Computed values

At the PBEsol level, In$_4$Al$_2$AsSb$_5$ (P3m1) (+1% biaxial strain parallel to (0001)) shows a cell volume per atom of 32.1 Å3/atom.
At the HSEsol+SOC level, Ga$_4$Ge$_2$TeSe (I$\bar{4}$) shows a cell volume per atom of 24.6 Å3/atom.